When the reaction RuO4 → RuO4(H)* (in which the surface's Si-H bond parts, with what it took from the surface in brackets) on β-Si3N4(0001) with 6.0 Si-H and 6.0 NH per nm² (1.50 nm² cell) is calculated with r2SCAN+rVV10 (remark: this method missed its lab check on barriers; an electron probably moves on adsorption; the path was followed in a higher electronic state), the activation energy from the adsorbed state is 0.48 eV.
We ran r2SCAN+rVV10 on Ta(NMe2)5 adsorbed on 4H-SiC(0001), with one H on each top Si atom (molecular adsorption, coverage 1.02 nm⁻²) (remark: not checked against measurements) and found that its Ead (negative values indicate attraction to the surface) is -0.66 eV.
We ran harmonic transition-state theory on rev-vdW-DF2 on BH3* → BH2* + H* on Mo(110) already carrying 5.3 × 10¹⁴ Cl adatoms/cm² (lateral cell area: 1.12 nm²) (remark: this method missed its lab check on clean surfaces' barriers; the layer rearranges into a higher form than its reference, and a lower one may exist) and found that its log10 kb (s⁻¹ per site, unit coverages) at 300 °C is 8.4.
We ran a collision-limit estimate on PBE0-D3(BJ) on the gas-phase reaction NH2Cl → NH2 + Cl (remark: not checked against measurements) and found that its upper-bound log10 k(p→∞) at 200 °C, with k in s⁻¹ is -11.7, its upper-bound log10 k(p→∞) at 300 °C, with k in s⁻¹ is -6.8 and its upper-bound log10 k(p→∞) at 400 °C, with k in s⁻¹ is -3.3.
When an inhibitor layer of C6H6 (bound by C6H6 → C6H6*) on bare Ru(0001) (1.57 nm² cell) is calculated with r2SCAN+rVV10 (remark: this method missed its lab check on layers' densities and losses), the number of molecules per unit area at saturation (until sites run out or further molecules gain over 1.2 eV less than the first) is 2.5 molecules per nm².
We ran rev-vdW-DF2//r2SCAN+rVV10 on the reaction [C6H6N]* + Mo(PhEt)2 → [C6H6N]Mo(PhEt)* + PhEt (Mo(PhEt)2 = bis(ethylbenzene)molybdenum) at a full inhibitor layer of aniline (bound by aniline + OH* → C6H6N* + H2O; 4.5 per nm²) on amorphous Al2O3 with 7.2 OH/nm² (slab cell with a surface area of 1.11 nm²) (remark: not checked against measurements; one patch of a glass that a learned potential made; the slab has a lower form) and found that its energy of the adsorbed products relative to the separated reactants is 1.60 eV and its reaction energy to the fully separated products, referenced to the separated reactants is 2.10 eV.
When the reaction Si-H + CH3OH → Si-OCH3 + H2 of one molecule with one Si-H bond in amorphous hydrogenated silicon nitride (SiN:H) with 20 atomic percent hydrogen (simulation cell Si44N62H26) (at one 1.48 Å bond picked as typical, with the attacked Si bonded to 1 H and 3 N, and the leaving H to 1 Si, with the molecule beside it, before it reacts) is calculated with r2SCAN+rVV10 (remark: the glass is a bond-switching model), the distance between the attacked Si and the leaving H is 1.49 Å, the d(Si–O) between the attacked atom and the O from the molecule is 3.78 Å, the distance between the attacking molecule's oxygen and the transferring hydrogen is 0.98 Å and the H–H distance between the leaving and transferred atoms is 4.12 Å.
When Zn on Si's site in diamond cubic Si in Fd-3m (net spin 2 μB at charge 0 and 1 μB at charge -1) is calculated with HISS (remark: the spin is unsure), the ΔQ in the one-dimensional configuration coordinate diagram (0/-1) is 1.65 amu^½ Å and the peak atomic displacement for the 0/-1 charge-state pair is 0.12 Å.
We ran r2SCAN on r2SCAN+rVV10 geometries on one HCl molecule in a-SiO2 after densification (bottleneck of one cell, ring = 7 Si + 7 O, d(bottleneck center–nearest atom) = 1.89 Å in the unperturbed host, guest–host d_min = 1.53 Å for H···O) (remark: not checked against measurements; the glass is a bond-switching model; for the intact gas, which may also react with the glass) and found that its activation energy of permeability (peak of the lowest-barrier path across the glass, gas-phase reference) is 2.86 eV and its activation energy for diffusion, from the most stable site to the top of the easiest path through the glass is 2.61 eV.
We ran PBE0-D3(BJ)//ωB97X-D3(BJ) on gaseous CF2 (name: difluorocarbene) and found that its vertical ionization potential is 12.01 eV and its adiabatic ionization energy (AIE) is 11.13 eV.
When the gas-phase reaction Pd(MeCp)(allyl) → Pd(MeCp) + allyl is calculated with a collision-limit estimate on r2SCAN-D4//PBE0-D3(BJ) (remark: not checked against measurements), the upper-bound log10 k(p→∞) at 200 °C, with k in s⁻¹ is -13.3, the upper-bound log10 k(p→∞) at 300 °C, with k in s⁻¹ is -7.4 and the upper-bound log10 k(p→∞) at 400 °C, with k in s⁻¹ is -3.3.
When a Ru-vacancy complex (RuNi–VNi) in fcc Ni (in the lowest-energy configuration along its migration path) is calculated with PBEsol (remark: a rival form or path lies close; the same calculation in RPBE missed its lab check), the lowest principal elastic dipole moment (positive sign: defect expands the lattice) is 0.2 eV, the P2, elastic dipole tensor eigenvalue with P1 ≤ P2 ≤ P3 (positive for expansion) is 0.5 eV and the largest principal value of the elastic dipole tensor (positive for lattice expansion) is 0.5 eV.
When an antiparallel-stacked ZrSe2 bilayer (interlayer sliding, AbC AcB → AbC BaC) (-2% equibiaxial strain, bottom-up stacking notation, uppercase anions) is calculated with optB86b-vdW (remark: the same calculation in r2SCAN+rVV10 missed its lab check; rough, as the gap is nearly or fully closed; sensitive to the choice of valence shells), the Frenkel–Kontorova soliton width for a shear wall is 4.42 nm.
We ran r2SCAN+rVV10 on the clean NiAl(110) surface after uptake of 26.0 H atoms/nm² (A = 0.92 nm² per surface cell) (remark: a rebuilt layer, which a real surface needn't reach) and found that its mean Bader charge (added H bonded to 1 Al and 1 Ni) is -0.53 e, its mean H-Al bond length (added H bonded to 1 Al and 1 Ni) is 1.784 Å and its mean H-Ni bond length (added H bonded to 1 Al and 1 Ni) is 1.559 Å.
When gaseous TaF3(OH)⁺ (singlet, cation of: trifluoro(hydroxo)tantalum) is calculated with ωB97X-D3(BJ), the zero-point energy correction is 0.544 eV, the lowest vibrational frequency in the harmonic approximation is 184 1/cm and the max. harmonic vib. freq. is 3836 1/cm.
When the gas-phase dissociative electron attachment e⁻ + In(allyl)Me → In(allyl) + CH3⁻ is calculated with ωB97M-V//ωB97X-D3(BJ) (remark: not checked against measurements; a structure keeps a stray imaginary mode), the thermochemical onset at 0 K is 0.81 eV.
When the reaction Ni(acac)2* → Ni(acac)* + acac* on Ni/Si-terminated NiSi(111) (acac: acetylacetonate) is calculated with RPBE//rev-vdW-DF2 (remark: DFT didn't follow the whole path), the saddle-point energy with respect to the gaseous reactant is 0.21 eV.
We ran DD-PBE0 + transition-state theory with r2SCAN prefactors on interstitial H in amorphous In-Ga-Zn oxide (In:Ga:Zn = 3:2:1) (174-atom sample no. 1) (remark: a learned potential made the glass; the activation energy is too high, to judge by measurements) and found that its Arrhenius Ea of defect diffusivity D, charge +1, 100–400 °C is 1.24 eV and its log10 D0 (cm²/s), q = +1, 100–400 °C is -1.4.
We ran rev-vdW-DF2 on adsorbed Ti(CH3)2 + adsorbed H → adsorbed Ti(CH3) + adsorbed CH4 on Al-terminated Al3Ti(110) (remark: the saddle is only one stage's, and another may be higher; DFT didn't follow the whole path) and found that its Ti-C bond length in the transition state (breaking bond) is 2.22 Å, its r(C···H) of the newly forming bond in the transition structure is 1.53 Å, its magnitude of the imaginary frequency at the transition state in the rigid-slab approximation is 984 1/cm, its Bader charge on the adsorbate in the transition state (net) is -0.37 e and its change in forward activation energy on including zero-point energy is -0.01 eV.
When W-substitutional Co in freestanding ML 2H-WSe2 is calculated with r2SCAN+rVV10 (remark: a lower bound, as the guest's own compounds aren't counted; not checked against measurements), the neutral defect formation energy under W-rich conditions, with μ_Co referenced to hcp Co is 3.15 eV and the neutral defect formation energy under Se-rich conditions, with μ_Co referenced to hcp Co is 1.53 eV.
When a substitutional Mg impurity at the Ga site next to interstitial H (Mg_{Ga}–H_{i}) in alpha-GaN (charge 0, atom: N with 3 Ga at 1.91 to 1.92 Å and 1 Mg at 2.02 Å, 2.0 Å from the defect) is calculated with HSE06 ΔSCF on r2SCAN geometries (remark: such values missed their lab check), the EB(N 1s) − EB(N 1s, perfect crystal) is -0.62 eV.
When an In atom (neighbours O at 2.11, 2.11, 2.18 and 2.20 Å; H at 1.86 Å; nearest metal Zn at 3.03 Å; 1.86 Å from the defect) at an O vacancy holding one H (charge +1; as H on metal; the missing O was bonded to 2 In and 1 Zn; nearest metals Zn at 1.9 Å, In at 1.9 Å, In at 2.1 Å, Zn at 3.4 Å and Zn at 3.5 Å) in amorphous In-Zn-O with In:Zn = 1:1 is calculated with LAK on r2SCAN geometries (remark: such values missed their lab check, which had only other elements; a learned potential made the glass), the indium-115 quadrupolar coupling C_Q is -159 MHz and the asymmetry ηQ of the quadrupole coupling tensor is 0.47.
We ran r2SCAN+rVV10//rev-vdW-DF2 on CH3C(N)NCH(CH2)CH2(a) → CH3C(N)NCH(CH)CH2(a) + H(a) on CoAl(110)-Al/Co (remark: not checked against measurements; the slab's lower magnetic state isn't used) and found that its reaction energy with each species adsorbed separately is -0.15 eV.
We ran a mean-field microkinetic model on RPBE//rev-vdW-DF2 (worse than guessing on published processes) on thermal ALD of RhSi on Si-terminated MnP-type RhSi(011) (axes b < a < c) from Rh(acac)(CO)2, then SiH4, then H2 (doses: 10 Pa for 2 s then 100 Pa for 10 s then 100 Pa for 10 s, with 5 s purges, acac: acetylacetonate) (remark: this model missed its lab check; growth from the precursor alone may be false; the precursor already loosens a ligand as it lands; the model has no sink for the precursor's carbon, so any that stays limits growth) and found that its lower bound of the atomic layer deposition temperature window, scanned over 50–400 °C is 325 °C.
When silicon-doped wurtzite Al0.67Sc0.33N (18.8% of the cation sites) with 6.25% compensating cation vacancies (zero pressure, one Al20Sc16Si9N48 SQS) is calculated with HSE06, the static relative permittivity εr normal to c at constant strain is 9.73 and the static dielectric constant along c at fixed strain is 15.11.
We ran r2SCAN+rVV10 on r2SCAN geometries on an interstitial Ge solute atom in hydrogen-containing amorphous silicon nitride (SiN:H, 20% H) (charge q = 0, average of all cells) (remark: not checked against measurements; the glass is a bond-switching model; a lower path may be missing; the guest binds to a flaw of the glass in some cells) and found that its ΔE‡ for 10 Å migration from the lowest-energy site is 2.93 eV.
When pyrite-type PtBi2 in Pa-3 (r2SCAN structure) is calculated with HSE06 + Boltzmann transport with a constant mean free path (remark: the same calculation in r2SCAN missed its lab check; without dispersion, so weakly bound layers or chains may lie too far apart; the mean Hall coefficient's sign depends on the scattering that is assumed), the initial slope dρ_H/dB of the ordinary Hall resistivity at 295 K (negative if electron-like) is 6.05 ×10⁻¹⁰ m³/C.
When the mean spectrum of 8 random O atoms in amorphous oxide with a metal composition of In:Ga:Zn = 5:1:6 (quenched structure 1, no defects, broadening of 1 eV, energy axis shifted so the ZnO peak matches experiment) is calculated with r2SCAN with a full core hole (remark: such values missed their lab check; a learned potential made the glass), the rising-edge energy at 0.25 Mb in the O K-edge absorption spectrum is 531.84 eV, the O K-edge XAS centroid (528–548 eV) is 538.41 eV, the O K-edge NEXAFS peak position (1st of 2) is 534.3 eV and the absorption peak position E_peak at the O K edge (peak 2 of 2) is 538.2 eV.
When a single gas-phase pair of neutral Co and Y atoms (lowest state identified, negative values mean the yttrium end is negative) is calculated with scalar-relativistic r2SCAN, the net electric dipole at a pair distance of 1.2 Å is 2.88 D, the net electric dipole at a pair distance of 1.3 Å is 2.52 D, the net electric dipole at a pair distance of 1.4 Å is 2.36 D, the net electric dipole at a pair distance of 1.5 Å is 2.39 D, the net electric dipole at a pair distance of 1.6 Å is 2.52 D and the net electric dipole at a pair distance of 1.8 Å is 2.88 D.
When a Zn atom (neighbours O at 1.93, 1.94 and 2.02 Å; H at 1.56 Å; nearest metal Zn at 2.75 Å; 1.56 Å from the defect) at an O vacancy holding one H (charge -1; as H on metal; the missing O was bonded to 3 In and 1 Zn; nearest metals In at 1.8 Å, In at 2.0 Å, Zn at 2.1 Å, In at 3.2 Å and In at 3.4 Å) in amorphous In-Zn-O with In:Zn = 2:1 is calculated with r2SCAN ΔSCF (remark: not checked against measurements; a learned potential made the glass; it may ionize in a larger cell; metals trap two of the electrons, and in HSE06 such forms are almost never as stable as charge +1; includes a lasting rearrangement of the glass; without the cell's charged background, about 0.2 eV higher per unit of positive charge), the EB(Zn 2p) − ⟨EB(Zn 2p, defect-free film)⟩ is 0.31 eV.
When an O vacancy near the interface of HfO2/SiO2 on Si(001) (0.1 Å into the amorphous SiO2 from interface 3, the second interface of SiO2 with HfO2, total charge +1, reaction: H in the O vacancy → the vacancy + H on a nearby anion) is calculated with HSE06 + transition-state theory with a kT/h prefactor (remark: one path at one site in one model; not checked against measurements), the log10 of the zero-point-energy-corrected forward reaction frequency in Hz (s⁻¹) at 125 °C is -12.8 and the log10 of the zero-point-energy-corrected forward reaction frequency in Hz (s⁻¹) at 400 °C is -2.1.
When a substitutional Na impurity at the Ge site (NaGe) in rutile GeO2 in P4_2/mnm is calculated with r2SCAN with HSE06 band edges (remark: a further charge may be stable), the q_max (stable charge states) is -1 e and the lower limit of the stable charge states is -3 e.